rev-vdW-DF2 gives Cu(hfac)(vtms) adsorbed on Al-terminated θ-CuAl2(001) precovered with 1.6 CH3CH(CH2)CH3 per nm² (1.83 nm² cell, hfac: hexafluoroacetylacetonate, vtms: vinyltrimethylsilane, SiC5H12) (remark: the layer has a lower arrangement that the search missed) a shortest interfacial Cu–Al bond, adsorbate Cu to surface Al of 2.43 angstrom, a shortest interfacial O–Al bond, adsorbate O to surface Al of 1.80 angstrom, a shortest interfacial C–Al bond, adsorbate C to surface Al of 2.18 angstrom, a max. Cu-C bond length (adsorbate) of 2.10 angstrom, a longest C–C bond in the adsorbed species of 1.53 angstrom and a max. C-Si bond length (adsorbate) of 1.89 angstrom.